{"formula": "TiPtSTe3", "sg": "P3m1", "xc": "rVV10", "DOS within ~0.4 eV of E_F [states/eV per atom]": 0.673, "DOS spin polarization near E_F [%]": 19.45, "largest single-site spin moment (m_max) [μ_B]": 0.224}
{"formula": "Nb3Ru4In", "sg": "R-3m", "case": "Co substituting for Ru (next to 1 In, 7 Nb and 6 Ru), 1 in 16", "xc": "r²SCAN", "DOS within ~0.4 eV of E_F [states/eV per atom]": 0.703}
{"formula": "AgGaAl5", "sg": "P4/mmm", "xc": "HSE06", "DOS within ~0.4 eV of E_F [states/eV per atom]": 0.341}
{"formula": "ZrTiSe4", "sg": "P2/m", "xc": "optB86b-vdW", "DOS within ~0.4 eV of E_F [states/eV per atom]": 0.288}
{"formula": "Cr4NiGaS8", "sg": "I-4m2", "case": "Se substituting for S (next to 3 Cr and 1 Ni), 1 in 16", "xc": "r²SCAN", "DOS within ~0.4 eV of E_F [states/eV per atom]": 0.267, "DOS spin polarization near E_F [%]": -15.97, "net spin magnetisation per cell [μ_B]": 26, "largest single-site spin moment (m_max) [μ_B]": 3.009}
{"formula": "Nb3GaC", "sg": "Cmcm", "case": "substitutional Ti on the Nb site (TiNb) (14-fold site), 1 in every 18 substituted", "xc": "r²SCAN", "DOS within ~0.4 eV of E_F [states/eV per atom]": 0.432}
{"formula": "Mg2Zr4In9Pb", "sg": "Cm", "case": "short dopant–dopant distance", "xc": "MS0", "DOS within ~0.4 eV of E_F [states/eV per atom]": 0.461}
{"formula": "PtPd3Se8", "sg": "C2/m", "case": "neutral Pt self-interstitial (Pt_i), simulation box of 36 atoms", "xc": "v2-sregTM", "DOS within ~0.4 eV of E_F [states/eV per atom]": 0.365}
{"formula": "W2C", "sg": "P-31m", "case": "substitutional Mg on the W site (MgW), 1 in every 18 substituted", "xc": "optB88-vdW", "DOS within ~0.4 eV of E_F [states/eV per atom]": 0.488}
{"formula": "Ti3Ag3S8", "sg": "R-3m", "xc": "GAM", "DOS within ~0.4 eV of E_F [states/eV per atom]": 0.351}
{"formula": "Fe2Co5Si", "sg": "Pbam", "case": "neutral Co-on-Si antisite, 32-atom cell", "xc": "HSE06", "DOS within ~0.4 eV of E_F [states/eV per atom]": 0.219, "DOS spin polarization near E_F [%]": -0.34, "net spin magnetisation per cell [μ_B]": 60.88, "largest single-site spin moment (m_max) [μ_B]": 3.248}
{"formula": "Y3Ir2Pd", "sg": "C2/m", "case": "Pt substituting for Pd, 1 in 4", "xc": "TM", "DOS within ~0.4 eV of E_F [states/eV per atom]": 0.454}